Computed values

crystal  space group  system  functional  remark  result
B3P2As(11-20) surface  P3m1  9.8 Å thin film  WC  -  theoretical lowest direct bandgap 0.829 eV
Ruddlesden-Popper Ba2ZrO4  I4/mmm  (100) surface, 10.4 Å film  r2SCAN+D3(BJ)-ATM  -  E_vac − E_VBM 3.86 eV
lithium lead oxide Li2PbO3  C2/c  -  r²SCAN  -  volume 10.7 Å3/atom
lithium thorium thallium sulfide Li2ThTl2S4  C2/m  -  DD-PBE0  -  theoretical width of the largest electronic gap close to EF 2.830 eV; theoretical gap between the highest occupied and lowest unoccupied levels 2.830 eV
In5PAsSb3(010) surface  Imm2  8.9 Å thin film  r²SCAN  -  E_vac − E_VBM 4.82 eV
Hf2Ta2SSe7  P3m1  neutral Se-site vacancy (V(Se)) (site 4 of 7), 36-atom supercell, referenced to the pure elements  r²SCAN  doubtful: it includes the strain energy of another functional's geometry  E_f 3.77 eV
Mn3Ru3ZnP4  P-6m2  Se substituting for P (9-fold site), 1 in 12  vdW-DF2  -  N(E) within ~0.4 eV of EF 0.717 states/eV per atom; spin polarisation in the vicinity of the Fermi level -11.88 %; total magnetic moment per cell 19.23 μ_B; maximum spin magnetic moment on a single atom 2.212 μ_B
sodium yttrium silver selenide NaY2AgSe4  P2/m  neutral Na-site vacancy (V(Na)), calculated in a cell of 32 atoms  GGA-PBEsol  -  theoretical width of the largest electronic gap close to EF 1.511 eV; theoretical gap between the highest occupied and lowest unoccupied levels 0.000 eV